DFT results

PBEsol + defect scattering theory gives Li on Rh's site in Rh (Fm-3m) a dilute-limit defect resistivity per at.% of 3.18 μΩ cm per at.%.

transition-state theory on r2SCAN+rVV10 gives the reaction MoCl5 → MoCl4* + Cl* at a full inhibitor layer of 3-hexyne (bound by hexyne → C6H9* + ½ H2; 3.4 per nm²), less one molecule per cell, on bare Co(0001) (1.47 nm² cell, gas at 10 Pa) (remark: not checked against measurements; no saddle was found; the products lie above the transition state; with estimated vibrations) a log10 of the site-normalised forward rate (s⁻¹) at 400 °C, reverse step neglected of 4.1.

HSE06 gives a Ge dangling bond (backed by two Ge and one O) with B in place of the Ge near the interface of Al2O3 on Ge(001) (0.8 Å into the Ge from interface 1, the upper (001) face of Ge against Al2O3) (remark: one site in one model; the defect moves or rebonds away from this site; this method missed its lab check) an isotropic hyperfine coupling constant A_iso of the 73Ge nucleus with the most spin density, charge state -1 of -246.3 MHz.

CCSD(T)//ωB97X-D3(BJ) predicts that the gas-phase dissociative ionization e⁻ + AlCl(SMe) → AlCl + SMe⁺ + 2 e⁻ (remark: not checked against measurements) has a thermochemical threshold E_th(0 K) of 10.98 eV.

r2SCAN-D4//ωB97X-D3(BJ) gives the dissociation of an isolated HfFCl molecule into HfF and Cl⁻ upon capture of a free electron (remark: not checked against measurements) a thermochemical threshold E_th(0 K) of 1.63 eV.

r2SCAN gives an O atom (neighbours Ga at 1.80 Å (which has 4 O), Ga at 1.80 Å (4 O); 2.68 Å from the defect) at an O vacancy holding one H (charge -1; as H on metal; the missing O was bonded to 3 Ga; nearest metals Ga at 1.6 Å, In at 1.8 Å, Ga at 2.1 Å, Ga at 3.1 Å and Ga at 3.4 Å) in amorphous In-Ga-O with In:Ga = 1:5 (remark: not checked against measurements; a learned potential made the glass; metals trap two of the electrons, and in HSE06 such forms are almost never as stable as charge +1; without the cell's charged background, about 0.2 eV higher per unit of positive charge; with the core hole its sign may differ) an initial-state ΔBE(O 1s) vs. the O mean in the defect-free film of -0.86 eV and a change in the atom's initial-state O 1s binding energy on introducing the defect of -1.37 eV.

ωB97M-V/SMD//B3LYP-D4 gives the aqueous cleavage of the Si-Si bond of SiH(SiH3)(OH)-SiH3 (a cluster model of silicon) by F⁻ (3 further explicit waters, etchant at 1 mol/L, associative path) (remark: this method missed its lab check) a ΔE_el(separated reactants → reactant complex) of -45.6 kJ mol⁻¹, an electronic energy change from the separated reactants to the first transition state (forming the Si-F bond) of -29.9 kJ mol⁻¹, an electronic energy of the first intermediate (adduct) relative to the separated reactants of -39.6 kJ mol⁻¹, an electronic energy of the second intermediate (bond cleaved, new group on the central atom) relative to the separated reactants of -12.5 kJ mol⁻¹, an electronic energy of TS3 (H transfer) relative to the separated reactants of -5.5 kJ mol⁻¹ and an E_el(product complex) − E_el(separated reactants) of -123.0 kJ mol⁻¹.

scalar-relativistic PBE0 predicts that a pair of neutral F and Sr atoms in vacuum (lowest electronic state found, relative to the separate atoms) (remark: not checked against measurements) has an interaction energy at a separation of 0.45 Å of 961.4 eV, an interaction energy at a separation of 0.5 Å of 718.6 eV, an interaction energy at a separation of 0.6 Å of 418.3 eV, an interaction energy at a separation of 0.7 Å of 243.3 eV, an interaction energy at a separation of 0.8 Å of 141.1 eV and an interaction energy at a separation of 0.9 Å of 82.81 eV.

r2SCAN gives yttrium at the aluminum position in wurtzite aluminium nitride (P6_3mc, no. 186) (charge 0, atom: N with 3 Al at 1.85 to 1.86 Å and 1 Y at 2.16 Å, 2.2 Å from the defect) a QTAIM atomic charge of N in the ground state of -2.27 e and a Bader charge difference Δq of N (defective minus pristine crystal) of 0.13 e.

r2SCAN gives a Ga atom (bonded to 4 O; 3.76 Å from the defect) at an O vacancy holding two H (charge 0; as two H on metals; the missing O was bonded to 3 In; nearest metals In at 2.1 Å, In at 2.1 Å, In at 2.1 Å, Ga at 3.2 Å and Zn at 3.7 Å) in amorphous phase of In-Ga-Zn-O with 1:2:1 cation stoichiometry (remark: such values missed their lab check; a learned potential made the glass; the sign means little, as η is near 1) a ⁷¹Ga quadrupole coupling C_Q (eQV_zz/h) of 14.1 MHz and an asymmetry η_Q of the quadrupole coupling tensor of 0.91.

HSE06 on r2SCAN geometries predicts that an O atom (bonded to 3 In and 1 Zn; 3.05 Å from the defect) at an O vacancy holding two H (charge +2; as one H on metal and a hydroxyl; the missing O was bonded to 3 In and 1 Zn; nearest metals In at 2.0 Å, In at 2.5 Å, In at 2.6 Å, Zn at 2.6 Å and In at 3.6 Å) in amorphous phase of In-Ga-Zn-O with 5:1:3 cation stoichiometry (remark: such values missed their lab check; a learned potential made the glass) has a NQCC C_Q for ¹⁷O of -2.66 MHz.

r2SCAN gives an O vacancy with added 2 H near the interface of amorphous Al2O3 on bixbyite In2O3(001) (1.2 Å into the amorphous Al2O3 from interface 1) (remark: one site in one model; one charge is only metastable; the passivant doesn't stay bonded at the defect; includes a wider rearrangement of the stack; its depth differs with its charge; the same calculation in HSE06 missed its lab check) an E(+4/+2) − E_V in bixbyite In2O3 of 1.99 eV.

ωB97X-D3(BJ) gives the product complex of the gas-phase protolysis Rh(MeCp)(chd) + HCl → Rh(chd)Cl + MeCpH (singlet; MeCpH: 1-methylcyclopentadiene, chd: 1,3-cyclohexadiene) a S − S(separated reactants) at 298 K and 1 bar of -158.3 J/(mol K) and an overall charge on the first reactant's atoms by Hirshfeld (stockholder) partitioning of 0.32 e.

ωB97X-D3(BJ) predicts that gaseous As(NMe2) (name: (dimethylamido)arsenic) (remark: a ground state's spin is unsure) has a Hirshfeld charge q(As) of 0.06 e, a Hirshfeld partial charge of the N(CH3)2 ligand of -0.06 e, a Hirshfeld ρ_s(As) of 1.66 and a NMe2 Hirshfeld spin population of 0.34.

PBE0-D3(BJ)//ωB97X-D3(BJ) gives the dissociation of an isolated B(SiCl3)Cl2 molecule into B(SiCl3)Cl and Cl⁻ upon capture of a free electron (remark: not checked against measurements) a thermochemical threshold E_th(0 K) of 1.50 eV.

HSE06+rVV10 on r2SCAN+rVV10 geometries gives 1T-PtSe2 monolayer, free-standing, with one top-side Se point vacancy and one Nb atom (remark: the same calculation in r2SCAN+rVV10 missed its lab check) a ΔE_TS for atom permeation, referenced to the gas-phase atom of -3.21 eV.

r2SCAN gives wurtzite Ga0.75Sc0.25N with Y on 12.5% of the cation sites (stress-free, one quasi-random Ga30Sc12Y6N48 cell, lowest unconstrained path found for polarization reversal in 48 formula units) (remark: not checked against measurements) a ferroelectric switching energy barrier of 65.7 meV per formula unit.

optB88-vdW//r2SCAN+rVV10 gives the reaction HfCl4 → HfCl3* + Cl* at a full inhibitor layer of benzenethiol (bound by PhSH → C6H5* + S* + ½ H2; 1.9 per nm²) on bare Ru(0001) (1.57 nm² cell) (remark: not checked against measurements; a higher saddle may lie on the way; from a constrained structure, not a true saddle; the inhibitors move aside, over an unknown barrier) an energy of the transition state with respect to the separated reactants of -0.47 eV, a reaction barrier from the adsorbed state of 0.31 eV and a ΔE‡ shift of the TS level by the inhibitor (inhibited − uninhibited, best site on each) of 1.77 eV.

r2SCAN+rVV10 on rescaled r2SCAN geometries gives N bound to the Rh vacancy in rhodium aluminide (Pm-3m, no. 221) (remark: not checked against measurements) a base-10 logarithm of the number of vacancies per host atom needed to bind half of the nitrogen atoms at 100 °C of -33.4, a base-10 logarithm of the number of vacancies per host atom needed to bind half of the nitrogen atoms at 400 °C of -18.6 and a base-10 logarithm of the number of vacancies per host atom needed to bind half of the nitrogen atoms at 800 °C of -11.7.

optB88-vdW//r2SCAN+rVV10 predicts that the reaction O-H* + Mo(cht)(CO)3 → O-Mo(CO)3(cht·H)* (Mo(cht)(CO)3 = tricarbonyl(cycloheptatriene)molybdenum) at a full inhibitor layer of (dimethylamino)trimethylsilane (bound by SiMe3(NMe2) + H* → SiC3H9* + C2H7N; 2.8 per nm²), less one molecule per cell, on amorphous SiO2 film surface with an areal OH density of 4.1/nm² (1.45 nm² cell) (remark: not checked against measurements; one patch of a glass that a learned potential made; the slab has a lower form) has a ΔE, separated reactants → adsorbed products of -0.43 eV.

PBEsol on r2SCAN+rVV10 geometries gives rutile-structured TiO2 with 2 lanthanum substituted for titanium and 1 missing oxygen atom per 8 formula units (lowest arrangement found, (110) film at -2% biaxial strain, space group P1, the ideal rutile cell's axes a ≤ b) (remark: this method missed its lab check; the rutile cell is probably only metastable; the rutile cell is partly reconstructed; for one orientation of the dopants) a high-frequency dielectric constant along a of 4.97, a high-frequency relative permittivity ε_∞ in the b direction of 5.03 and a high-frequency relative permittivity parallel to the c axis of 5.39.

RPBE//r2SCAN+rVV10 gives the reaction H2O(g) → O(surface) + H2(g) on 4H-SiC(0001), with one H on each top Si atom, after adsorbing 12.2 O per nm² (0.98 nm² cell) (remark: r2SCAN+rVV10 missed its lab check on metals; a rebuilt layer, which a real surface needn't reach; on the hexagonally stacked one of this polytype's two terraces) a mean energy of reaction for building up this coverage from zero of -1.44 eV.

LAK predicts that cubic Laves phase Pd2Sr (Fd-3m, no. 227) (r2SCAN structure) has a G/A (ballistic) across (001) of 0.257 ×10¹⁵ S/m², a G/A (ballistic) across (110) of 0.257 ×10¹⁵ S/m² and a G/A (ballistic) across (111) of 0.266 ×10¹⁵ S/m².

a collision-limit estimate on ωB97M-V//PBE0-D3(BJ) gives the gas-phase reaction SnH3(nPr) → SnH3 + nPr (remark: not checked against measurements) a log10 of an upper bound on the high-pressure rate constant in s⁻¹ at 200 °C of -11.0, a log10 of an upper bound on the high-pressure rate constant in s⁻¹ at 300 °C of -5.7 and a log10 of an upper bound on the high-pressure rate constant in s⁻¹ at 400 °C of -2.1.